C20H12N6O2 in P21/c, No. 14 | r2SCAN+rVV10 | C–H nearest-neighbor distance: 1.08 angstrom | C–N nearest-neighbor distance: 1.30 angstrom | C–O nearest-neighbor distance: 1.36 angstrom | closest C–C contact distance: 1.38 angstrom
RbGeTaSe5 in P-1, No. 2 | r2SCAN+rVV10 | average Bader volume per Rb atom: 29.2 Å³ | average Bader volume per Ge atom: 15.1 Å³ | average Bader volume per Ta atom: 13.5 Å³ | average Bader volume per Se atom: 33.1 Å³
CsSn2(AsO4)3 in R-3c, No. 167 | r²SCAN | atomic volume: 15.5 Å^3/atom
Rb2HoYO4 in P-3m1, No. 164 | r2SCAN shifted to the HSE06 gap | n∞: 1.84 | optical permittivity ε_opt: 3.38 | refractive index at 589 nm: 1.87 | zero-frequency electronic birefringence Δn(0): 0.057 | double refraction for 589 nm light: 0.060 | Abbe number: 40